Computed values

| Compound | Case | Theory | Remark | Result |
|---|---|---|---|---|
| thermal AB-cycle ALD of CoSi2 (A = CoCl2, B = SiH3CH3) on Si-terminated CoSi2(111) | doses: 10 Pa for 2 s then 100 Pa for 10 s, with 5 s purges | a mean-field microkinetic model on optB88-vdW//rev-vdW-DF2 (worse than guessing on published processes) | this model missed its lab check; growth from the precursor alone may be false; some by-products' volatility is assumed; saturation is unsure, as dense layers rebuild the surface; self-limited growth, off the film's composition, with solid C favoured; the amount may depend on the film's assumed reach | net Co deposition per ALD cycle at 300 °C 23 atoms/nm²; net Si deposition per ALD cycle at 300 °C 23 atoms/nm² |
| thermal ALD of CoSi on Co/Si-terminated CoSi(100) from Co(Me-amd)2, then SiH4, then H2 | doses: 10 Pa for 2 s then 100 Pa for 10 s then 100 Pa for 10 s, with 5 s purges, Me-amd: N,N'-dimethylacetamidinate | a mean-field microkinetic model on RPBE//rev-vdW-DF2 (worse than guessing on published processes) | this model missed its lab check; growth from the precursor alone may be false; the precursor already loosens a ligand as it lands; the model has no sink for the precursor's carbon, so any that stays limits growth; unlimited, CVD-like growth from an endless supply of gas, off the film's composition, with solid C favoured | net Co deposition per ALD cycle at 300 °C 65 atoms/nm²; net Si deposition per ALD cycle at 300 °C 130 atoms/nm²; net Co deposition per ALD cycle at 400 °C 180 atoms/nm²; net Si deposition per ALD cycle at 400 °C 360 atoms/nm² |